{"compound": "ordered Ge0.125Si0.875", "space_group": "P-43m", "system": "temperature: 600, bands: hse06, doping: 19", "method": "Boltzmann transport at a constant relaxation time (r2SCAN's bands fitted to HSE06's, with spin-orbit coupling)", "Seebeck coefficient with 10¹⁹ holes per cm³ at 600 K from the bands alone [μV/K]": 396, "conductivity mass with 10¹⁹ holes per cm³ at 600 K [mₑ]": 0.36, "complexity factor with 10¹⁹ holes per cm³ at 600 K": 5.2, "peak power factor with holes at 600 K for 10 fs [μW/(cm K²)]": 40.9, "peak power factor with holes at 600 K for 10 fs along the best axis [μW/(cm K²)]": 40.9, "ratio of the best axis's peak power factor with holes at 600 K to the worst axis's at that doping": 1.0}
{"compound": "Li2 O2 Pd1", "space_group": "Immm", "system": "temperature: 600, bands: hse06, doping: 19", "method": "Boltzmann transport at a constant relaxation time (r2SCAN's bands fitted to HSE06's, with spin-orbit coupling)", "Seebeck coefficient with 10¹⁹ holes per cm³ at 600 K from the bands alone [μV/K]": 589, "conductivity mass with 10¹⁹ holes per cm³ at 600 K [mₑ]": 1.91, "complexity factor with 10¹⁹ holes per cm³ at 600 K": 4.1, "peak power factor with holes at 600 K for 10 fs [μW/(cm K²)]": 58.9, "peak power factor with holes at 600 K for 10 fs along the best axis [μW/(cm K²)]": 83.6, "ratio of the best axis's peak power factor with holes at 600 K to the worst axis's at that doping": 3.7}
{"compound": "BiZn2VO6", "space_group": "P-1", "system": "temperature: 600, bands: hse06, doping: 19", "method": "Boltzmann transport at a constant relaxation time (r2SCAN's bands fitted to HSE06's, with spin-orbit coupling)", "Seebeck coefficient with 10¹⁹ holes per cm³ at 600 K from the bands alone [μV/K]": 523, "conductivity mass with 10¹⁹ holes per cm³ at 600 K [mₑ]": 2.93, "complexity factor with 10¹⁹ holes per cm³ at 600 K": 1.0, "peak power factor with holes at 600 K for 10 fs [μW/(cm K²)]": 16.1, "peak power factor with holes at 600 K for 10 fs along the best axis [μW/(cm K²)]": 21.8, "ratio of the best axis's peak power factor with holes at 600 K to the worst axis's at that doping": 2.1}
{"compound": "As3 Ge2 Mg2 P1", "space_group": "C2", "system": "temperature: 600, bands: hse06, doping: 19", "method": "Boltzmann transport at a constant relaxation time (r2SCAN's bands fitted to HSE06's, with spin-orbit coupling)", "Seebeck coefficient with 10¹⁹ holes per cm³ at 600 K from the bands alone [μV/K]": 359, "conductivity mass with 10¹⁹ holes per cm³ at 600 K [mₑ]": 0.54, "complexity factor with 10¹⁹ holes per cm³ at 600 K": 1.8, "peak power factor with holes at 600 K for 10 fs [μW/(cm K²)]": 29.1, "peak power factor with holes at 600 K for 10 fs along the best axis [μW/(cm K²)]": 35.3, "ratio of the best axis's peak power factor with holes at 600 K to the worst axis's at that doping": 1.4}
{"compound": "Au1 I4 K5", "space_group": "I4/mmm", "system": "temperature: 600, bands: hse06, doping: 19", "method": "Boltzmann transport at a constant relaxation time (r2SCAN's bands fitted to HSE06's, with spin-orbit coupling)", "Seebeck coefficient with 10¹⁹ holes per cm³ at 600 K from the bands alone [μV/K]": 528, "conductivity mass with 10¹⁹ holes per cm³ at 600 K [mₑ]": 5.62, "complexity factor with 10¹⁹ holes per cm³ at 600 K": 0.4, "peak power factor with holes at 600 K for 10 fs [μW/(cm K²)]": 9.0, "peak power factor with holes at 600 K for 10 fs along the best axis [μW/(cm K²)]": 13.5, "ratio of the best axis's peak power factor with holes at 600 K to the worst axis's at that doping": 64.8}
{"compound": "Al2 Se1 Te2", "space_group": "Cc", "system": "temperature: 600, bands: hse06, doping: 19", "method": "Boltzmann transport at a constant relaxation time (r2SCAN's bands fitted to HSE06's, with spin-orbit coupling)", "Seebeck coefficient with 10¹⁹ holes per cm³ at 600 K from the bands alone [μV/K]": 404, "conductivity mass with 10¹⁹ holes per cm³ at 600 K [mₑ]": 1.08, "complexity factor with 10¹⁹ holes per cm³ at 600 K": 1.1, "peak power factor with holes at 600 K for 10 fs [μW/(cm K²)]": 16.7, "peak power factor with holes at 600 K for 10 fs along the best axis [μW/(cm K²)]": 21.2, "ratio of the best axis's peak power factor with holes at 600 K to the worst axis's at that doping": 1.7}
{"compound": "Cd1 Cu2 Ge1 S2 Te2", "space_group": "Pmn21", "system": "temperature: 600, bands: hse06, doping: 19", "method": "Boltzmann transport at a constant relaxation time (r2SCAN's bands fitted to HSE06's, with spin-orbit coupling)", "Seebeck coefficient with 10¹⁹ holes per cm³ at 600 K from the bands alone [μV/K]": 386, "conductivity mass with 10¹⁹ holes per cm³ at 600 K [mₑ]": 0.90, "complexity factor with 10¹⁹ holes per cm³ at 600 K": 1.2, "peak power factor with holes at 600 K for 10 fs [μW/(cm K²)]": 16.5, "peak power factor with holes at 600 K for 10 fs along the best axis [μW/(cm K²)]": 19.9, "ratio of the best axis's peak power factor with holes at 600 K to the worst axis's at that doping": 1.6}